First-principles data

| Crystal | Symmetry | Functional | Result |
|---|---|---|---|
| triclinic PdCu2O4 | P-1 | HSE06 | maximum absolute local magnetic moment on Cu (atomic-sphere integration) 0.70 μB |
| triclinic MnCuNa2Br6 | P1 | HSE06 | maximum absolute local magnetic moment on Mn (atomic-sphere integration) 4.53 μB; maximum absolute local magnetic moment on Cu (atomic-sphere integration) 0.58 μB |